DFT results

the gas-phase reaction AsMe2(OtBu) → AsMe2 + OtBu by PBE0-D3(BJ) -> r(As-O), leaving ligand, reactant geometry 1.808 angstrom, overall Wiberg-Mayer bond order between the leaving ligand and the rest of the complex 0.80, relaxed force constant of the bond that breaks 319 N/m, total Bader charge of the departing ligand in the reactant complex -0.61 e, vertical electronic dissociation energy (unrelaxed fragments) 305 kJ mol⁻¹
gas-phase reaction AsCl2(OH) → AsCl2 + OH by PBE0-D3(BJ) -> r(As-O), leaving ligand, reactant geometry 1.752 angstrom, overall Wiberg-Mayer bond order between the leaving ligand and the rest of the complex 0.89, relaxed force constant of the bond that breaks 390 N/m, total Bader charge of the departing ligand in the reactant complex -0.57 e, vertical electronic dissociation energy (unrelaxed fragments) 357 kJ mol⁻¹
the gas-phase reaction AsMe2(OSiMe3) → AsMe2 + OSiMe3 by PBE0-D3(BJ) -> r(As-O), leaving ligand, reactant geometry 1.798 angstrom, overall Wiberg-Mayer bond order between the leaving ligand and the rest of the complex 0.79, relaxed force constant of the bond that breaks 330 N/m, total Bader charge of the departing ligand in the reactant complex -0.62 e, vertical electronic dissociation energy (unrelaxed fragments) 363 kJ mol⁻¹